Calculated properties

MACE-MPA-0 (machine-learned potential) run on Ru3Ir2Ni2 (R-3m), +1% biaxial strain in the (10-10) plane finished: atomic volume = 14 Å³ per atom
PBEsol run on IrAl8 (#139), under 10 GPa pressure finished: atomic volume = 14 Å³ per atom
PET-OMat-S (machine-learned potential) run on AgBC4N4 (#215), +1.6% isotropic strain within the (001) plane finished: atomic volume = 19 Å³ per atom
vdW-DF-C09 run on CaLaIrPt (#38) finished: atomic volume = 23 Å³ per atom
r2SCAN run on AgIn2LaBi2 (P-3m1) finished: atomic volume = 28 Å³ per atom
OFR2 run on CsCrSe2 (R-3m) finished: atomic volume = 25 Å³ per atom
HSEsol run on AuAg4In (#65) finished: atomic volume = 17 Å³ per atom
PET-OMat-S (machine-learned potential) run on MgScIr4 (#216) finished: atomic volume = 17 Å³ per atom
rVV10 run on TlCrO2Cl2 (#25), (001)-layered antiferromagnetic order finished: atomic volume = 19 Å³ per atom
MACE-MPA-0 (machine-learned potential) run on Mg5Pd4Ni (#123) (remark: doubtful: it relaxed to a cell whose proportions differ from the given one's by over 8%) finished: atomic volume = 16 Å³ per atom
r2SCAN run on LaCaPS (R-3m) finished: atomic volume = 27 Å³ per atom
r2SCAN run on Cu2CdSiTe4 (#40) finished: atomic volume = 28 Å³ per atom
HSE06 run on SrMgAg5 (#119), -0.5% isotropic strain within the (001) plane finished: atomic volume = 21 Å³ per atom
SOGGA11 run on LiCa2AgP2 (#187) finished: atomic volume = 21 Å³ per atom
PBEsol run on Nb2InO6 (C2/m) finished: atomic volume = 13 Å³ per atom
r2SCAN run on MgLu3Rh3Cu2 (Amm2), -0.8% biaxial strain in the (001) plane finished: atomic volume = 18 Å³ per atom